Q: What does PBE+D3 give for H_{i}^{0} in Al2Cu in P-3m1 (+2% biaxial strain in the (0001) plane (cubic {111}), 27-atom supercell, Al-rich conditions) (remark: doubtful: it includes the strain energy of another functional's geometry)?
A: The formation energy E_f is 0.48 eV.

Task: estimate the r²SCAN result for V_{Cd}^{0} (site 4 of 4) in Cd8S7Se in Cmmm (32-atom simulation cell, with respect to the elemental phases).
Answer: formation energy E_f 3.19 eV

Q: What does PBEsol give for a neutral P-on-Al antisite in AlP in Imm2 (under -1% of biaxial strain in the (110) plane, 32-atom cell, Al-rich)?
A: The formation energy E_f is 4.01 eV.

Task: estimate the PBEsol result for a neutral N vacancy (next to 6 Mo) in VMo3N4 in P-3m1 (32-atom cell, from the pure elements).
Answer: formation energy E_f 1.83 eV

Task: estimate the PBEsol result for Ga_{Cu}^{0} (site 1 of 2) in Cu6GaSn in P-6m2 (24-atom simulation cell, with respect to the elemental phases) (remark: doubtful).
Answer: formation energy E_f 0.10 eV

Task: estimate the PET-OMat-S (machine-learned potential) result for a neutral Hf vacancy in HfB2 in P-3m1 (54-atom cell, B-rich).
Answer: formation energy E_f 1.84 eV

Task: estimate the RPBE result for V_{O}^{0} (next to 2 Zr) in Pb2ZrTiO6 in Pm (30-atom simulation cell, with respect to the elemental phases) (remark: doubtful: it includes the strain energy of another functional's geometry).
Answer: formation energy E_f 4.64 eV

Task: estimate the PET-OMat-S (machine-learned potential) result for a neutral Ag vacancy in Zr2Ag in I4/mmm (27-atom cell, Ag-rich).
Answer: formation energy E_f 1.37 eV

Task: estimate the LDA result for V_{Te}^{0} (site 2 of 3) in Mo2STe3 in P3m1 (24-atom simulation cell, with respect to the elemental phases) (remark: doubtful: it includes the strain energy of another functional's geometry).
Answer: formation energy E_f 3.09 eV

Q: What does PBE give for a neutral Pt-on-Ti antisite in B19 TiPt in Pmma (32-atom cell, Ti-rich)?
A: The formation energy E_f is 2.09 eV.

Task: estimate the r²SCAN result for Ti_{Hf}^{0} in HfTiSe4 in P-3m1 (24-atom simulation cell, with respect to the elemental phases) (remark: doubtful: it includes the strain energy of another functional's geometry).
Answer: formation energy E_f 0.56 eV

Q: What does SevenNet-l3i5 (machine-learned potential) give for Ba_{Cd}^{0} (site 1 of 2) in BaSrCd4As4 in P-3m1 (30-atom simulation cell, with respect to the elemental phases)?
A: The formation energy E_f is -0.54 eV.

Q: What does r²SCAN give for a neutral Si interstitial in GeSiCSn in P3m1 (32-atom cell, from the pure elements) (remark: doubtful)?
A: The formation energy E_f is 4.66 eV.

Q: What does optB86b-vdW give for V_{Te}^{0} (site 2 of 3) in Mo4S4SeTe3 in P3m1 (36-atom simulation cell, with respect to the elemental phases) (remark: doubtful: it includes the strain energy of another functional's geometry)?
A: The formation energy E_f is 1.62 eV.

Q: What does PBE give for V_{Ti}^{0} in KLaTi2O6 in P4/mmm (40-atom simulation cell, with respect to the elemental phases)?
A: The formation energy E_f is 14.41 eV.

Q: What does PBEsol give for V_{Sn}^{0} (next to 1 Ge and 3 Sn) in SnGe3 in P1 (Sn-rich limit, 24-atom supercell)?
A: The formation energy E_f is 0.89 eV.

Q: What does rev-vdW-DF2 give for H_{i}^{0} in Ni2SbTe2 in P6_3/mmc (30-atom simulation cell, with respect to the elemental phases)?
A: The formation energy E_f is 0.81 eV.

Task: estimate the PBEsol result for V_{O}^{0} (next to 4 Ca and 2 Cd) in CaCdO2 in P4/mmm (32-atom simulation cell, with respect to the elemental phases).
Answer: formation energy E_f 4.59 eV

Task: estimate the MACE-MPA-0 (machine-learned potential) result for V_{In}^{0} (site 1 of 2) in In2GaAlSb4 in R3m (32-atom simulation cell, with respect to the elemental phases).
Answer: formation energy E_f 1.35 eV

Q: What does r²SCAN give for H_{i}^{0} in KSrNbPO6 in F-43m (40-atom simulation cell, with respect to the elemental phases)?
A: The formation energy E_f is 1.78 eV.

Task: estimate the r²SCAN result for H_{i}^{0} in BaPbNb2O6 in Fm-3m (30-atom simulation cell, with respect to the elemental phases) (remark: doubtful: it includes the strain energy of another functional's geometry).
Answer: formation energy E_f 1.00 eV

Task: estimate the SevenNet-0 (machine-learned potential) result for V_{Si}^{0} in SnSi2 in I4/mmm (Sn-rich limit, 27-atom supercell).
Answer: formation energy E_f 0.38 eV

Task: estimate the PET-OMat-S (machine-learned potential) result for a neutral C interstitial in Co23B6 in Fm-3m (29-atom cell, Co-rich).
Answer: formation energy E_f 1.07 eV

Task: estimate the PBEsol result for V_{Si}^{0} in α-Pt2Si (Si-rich limit, 24-atom supercell).
Answer: formation energy E_f 2.88 eV

Task: estimate the r²SCAN result for Ga_{As}^{0} (next to 1 Al and 3 Ga) in Ga2AlAs3 in P3m1 (54-atom simulation cell, with respect to the elemental phases) (remark: doubtful: it includes the strain energy of another functional's geometry).
Answer: formation energy E_f 2.52 eV

Task: estimate the r²SCAN result for V_{Mg}^{0} in MgTe in P6_422 (Mg-rich limit, 24-atom supercell).
Answer: formation energy E_f 3.78 eV

Task: estimate the PET-MAD-S 1.6 (machine-learned potential) result for a neutral Se vacancy in Mg2SSe in C2/m (under -2.4% of biaxial strain in the (11-20) plane ({110} on the underlying cubic axes), 72-atom cell, from the pure elements).
Answer: formation energy E_f 2.99 eV

Q: What does PBE give for V_{Ni}^{0} in B20 NiSi (Ni-rich limit, 32-atom supercell)?
A: The formation energy E_f is 1.04 eV.

Q: What does vdW-DF-cx give for Hf_{Re}^{0} in HfReSi in P31m (27-atom simulation cell, with respect to the elemental phases) (remark: doubtful: it includes the strain energy of another functional's geometry)?
A: The formation energy E_f is 1.36 eV.

Q: What does LDA give for Se_{Ti}^{0} in TiSnSe4 in P3m1 (24-atom simulation cell, with respect to the elemental phases) (remark: doubtful: it includes the strain energy of another functional's geometry)?
A: The formation energy E_f is 3.57 eV.

Q: What does PBE give for Zn_{i}^{0} in ZnSnAs2 in P3m1 (36-atom simulation cell, with respect to the elemental phases)?
A: The formation energy E_f is 0.84 eV.

Task: estimate the r²SCAN result for V_{O}^{0} in ScAgO2 in P6_3/mmc (32-atom simulation cell, with respect to the elemental phases) (remark: doubtful: it includes the strain energy of another functional's geometry).
Answer: formation energy E_f 5.00 eV